DFT results

Mo2Sn3S10 (C2/m) was studied in rev-vdW-DF2, where its minimum first-shell coordination distance d_min of Sn equals 2.538 angstrom and its longest Sn–X distance (X = first-shell neighbor) equals 2.614 angstrom.
A 2D sheet of MgO4Sn3 (-0.75% biaxial strain in its plane) was studied in PBEsol (remark: doubtful), where its minimum first-shell coordination distance d_min of Sn equals 2.178 angstrom.
AgAuPd4Sn4 (Pm, monoclinic) was studied in r²SCAN, where its minimum first-shell coordination distance d_min of Sn equals 2.633 angstrom and its longest Sn–X distance (X = first-shell neighbor) equals 3.024 angstrom.
Within PBE, HfZr2SnS8 (C2/m) is found to have a minimum first-shell coordination distance d_min of Sn of 2.605 angstrom and a longest Sn–X distance (X = first-shell neighbor) of 2.609 angstrom.
Within r²SCAN, ordered Sn0.3125Ge0.0625Si0.625 (P2, monoclinic) is found to have a minimum first-shell coordination distance d_min of Sn of 2.565 angstrom and a longest Sn–X distance (X = first-shell neighbor) of 2.720 angstrom.
SnPI (Cm) was studied in PBEsol, where its minimum first-shell coordination distance d_min of Sn equals 2.524 angstrom and its longest Sn–X distance (X = first-shell neighbor) equals 2.612 angstrom.
MoS6Sn2 (C2/m, monoclinic) was studied in rev-vdW-DF2, where its minimum first-shell coordination distance d_min of Sn equals 2.556 angstrom and its longest Sn–X distance (X = first-shell neighbor) equals 2.634 angstrom.
Within PBEsol, ordered Sn0.25Si0.75O2 (C2/m, monoclinic) is found to have a minimum first-shell coordination distance d_min of Sn of 2.006 angstrom and a longest Sn–X distance (X = first-shell neighbor) of 2.040 angstrom.
Within PBEsol, Ge6Si5Sn (C2, monoclinic) is found to have a minimum first-shell coordination distance d_min of Sn of 2.588 angstrom and a longest Sn–X distance (X = first-shell neighbor) of 2.601 angstrom.